According to PBE0-D3(BJ) on r2SCAN+rVV10 geometries, the reaction Si-O + HBr → Si-Br + H-O of one molecule with one Si-O bond in organosilicate glass (SiCOH) with two methyl groups to three Si (modelled as Si27C18O45H54) (at one 1.64 Å bond picked for a low product, with the attacked Si bonded to 3 O and 1 C, and the leaving O to 2 Si at an angle of 134° to the bond) (remark: barely checked against measurements; the glass is a bond-switching model; probably about 0.2 eV too low, to judge by coupled cluster on molecules) has a saddle-point energy (isolated molecule + pristine glass taken as zero) of 1.14 eV and a transition-state energy above the molecule's lowest state beside the bond of 1.32 eV. According to DFT (r2SCAN), an O atom (bonded to 1 In and 3 Zn; 2.90 Å from the defect) at an O vacancy holding one H (charge -1; as H on metal; the missing O was bonded to 1 In and 3 Zn; nearest metals Zn at 1.6 Å, Zn at 1.8 Å, In at 2.0 Å, Zn at 2.2 Å and Zn at 3.1 Å) in a-In–Ga–Zn–O with cation ratio In:Ga:Zn = 5:1:6 (remark: such values missed their lab check; a learned potential made the glass; it may ionize in a larger cell; metals trap two of the electrons, and in HSE06 such forms are almost never as stable as charge +1) has a nuclear quadrupole coupling constant C_Q of ¹⁷O of -2.78 MHz and a η (EFG) of 0.43. According to DFT (PBEsol), the band of the As-H stretch of AsH2 bonded to Ge (the higher in wavenumber of 2 such; one mode per cell) at the reacting site after the step AsH3(g) → AsH2* + H* (at neighbouring atoms of two dimers in one row (bare Ge and bare Ge)) on clean, 2×1-reconstructed (001) face of silicon (lateral cell size 2.4 nm²) (remark: the product may have lower forms) has a harmonic frequency of 2071 cm-1. According to ωB97M-V//ωB97X-D3(BJ), the gas-phase dissociation ZnCl(OEt)⁻ → Zn(OEt) + Cl⁻ (remark: not checked against measurements) has an energy of dissociation at 0 K of 1.70 eV.